Q: What does r2SCAN+rVV10 give for one Si atom on free-standing monolayer H-phase WS<sub>2</sub> with the closest cross-face pair of S vacancies (remark: barely checked against measurements)?
A: The binding energy (at its deepest site, against the free atom, positive if bound) is 3.82 eV and the energy relative to an adatom on the pristine sheet (at its deepest site) is -2.50 eV.

Q: What does HSE06 on r2SCAN geometries give for an O atom (bonded to 1 In, 1 Ga and 1 Zn; 3.21 Å from the defect) at an O vacancy with one H 3.4 Å away (charge -1; as H on metal; the missing O was bonded to 3 In and 1 Ga; the metals nearest to the vacant site are Ga at 1.5 Å, Zn at 1.9 Å, Ga at 2.2 Å, Zn at 3.2 Å and Ga at 3.3 Å) in amorphous InGaZnO4 (remark: such values missed their lab check; a learned potential made the glass; metals trap two of the electrons, and in HSE06 such forms are almost never as stable as charge +1; the sign means little, as η is near 1)?
A: The quadrupole coupling C_Q of ¹⁷O is -5.63 MHz.